Calculated properties

amorphous InGaZnO4, 12 O atoms (those within 4 Å of the defect) at an O vacancy (charge 0; the missing O was bonded to 1 In, 1 Ga and 2 Zn; nearest metals In at 1.7 Å, Zn at 1.9 Å, Zn at 2.1 Å, Ga at 2.6 Å and In at 3.3 Å) | DFT (r2SCAN) (remark: not checked against measurements; a learned potential made the glass) | mean initial-state O 1s binding-energy shift (relative to the same atoms without the defect) 0.04 eV